Br3K2Rb (space group P1, no. 1) by r²SCAN+D4 → mixing energy relative to RbBr and KBr in the R3m structure 4.756 meV atom⁻¹